Simulation summary

Sr$_3$NiO$_4$ (space group No. 221) was studied in r2SCAN, where its in-plane strain for the best match to the Ni(001) substrate without symmetry breaking equals 1.2 %, its minimum coincidence cell area A$_{min}$ on Ni(001) (misfit ≤ 2%) equals 24 Å², its misfit strain for the best simple symmetry-preserving match to Ni(001) equals 1.2 % and its lattice mismatch strain with Ni(001) at the best simple match equals 1.2 %. Within r2SCAN+rVV10, ZrCuSiAs-type LaMnAsO is found to have a misfit strain for the best simple symmetry-preserving match to Fe(001) of 1.5 %. Within r2SCAN, NdCrAsO (space group No. 129) (remark: 4f moments left out) is found to have a maximum local magnetic moment of 3.03 Bohr magnetons, a saturation magnetization of 0.00 T, a magnitude of the spin polarization at the Fermi level of 0.0 % and a lowest energy among non-FM spin configurations, referenced to FM of -150 meV per magnetic atom. Within r2SCAN, MnNiZn (space group P4mm) is found to have a maximum local magnetic moment of 3.70 Bohr magnetons, a saturation magnetization of 1.34 T, a magnitude of the spin polarization at the Fermi level of 7 % and a lowest energy among non-FM spin configurations, referenced to FM of 18 meV per magnetic atom. infinite-layer SrCuO2 (space group P4/mmm) was studied in r2SCAN, where its in-plane strain for the best match to the Ni(001) substrate without symmetry breaking equals 11.0 %, its minimum coincidence cell area A$_{min}$ on Ni(001) (misfit ≤ 2%) equals 30 Å², its misfit strain for the best simple symmetry-preserving match to Ni(001) equals 11.0 % and its lattice mismatch strain with Ni(001) at the best simple match equals 6.5 %. Fe$_3$AlO$_6$ (space group No. 155) was studied in r2SCAN+U, where its V/N equals 10 A^3/atom. In the lab, HfP (P63/mmc) shows a density of 9.78 g/cm³ (hexagonal, theoretical density). Within r2SCAN, TiP-type hafnium monophosphide is found to have a mass per unit volume of 9.68 g/cm^3, a signed distance to the hull of all other phases (positive above) of -151 meV per atom, a cohesive energy of 6.31 eV/atom and an electronic DOS g(E$_F$) of 0.27 per eV per atom. MnFeCo2 (space group Fm-3m) was studied in r2SCAN, where its ε$_{misfit}$ for the best simple lattice match to MgAl$_2$O$_4$(001) without symmetry breaking equals 0.5 %. Mn$_3$Ni$_4$Ga (space group No. 123) was studied in r2SCAN, where its V/N equals 12 A^3/atom. NaMn2GaO4 (space group I-42m) (double counting: following, kelvin: 600) was studied in PBEsol+DMFT at 600 K, where its share of the density of states projected onto magnetic ions at the poorer gap edge in dynamical mean-field theory (0 if there is no gap or a wide band sets it) equals 0.0 %. Be$_2$CoS$_3$ (space group No. 119) was studied in r2SCAN, where its maximum local magnetic moment equals 2.19 Bohr magnetons, its saturation magnetization equals 0.00 T and its lowest energy among non-FM spin configurations, referenced to FM equals -136 meV per magnetic atom. Within r2SCAN, CaYMn$_2$Si$_2$ (space group No. 99) is found to have a heat of formation of -0.6 eV/atom. Co$_3$Al (space group No. 225) was studied in r2SCAN, where its heat of formation equals -0.2 eV/atom. MnBe (space group No. 221) (compare: mixture) was studied in PBEsol, where its V$_{PBEsol}$ equals 9.60 A^3/atom, its formation energy calculated with the PBEsol functional equals -0.029 eV/atom and its maximum local magnetic moment (PBEsol) equals 2.25 Bohr magnetons. Within r2SCAN, wurtzite lithium fluoride is found to have a total magnetic moment per atom of 0.0 μ_B/atom. MnFe$_2$Se$_3$ (space group No. 119) was studied in r2SCAN, where its heat of formation equals -0.5 eV/atom.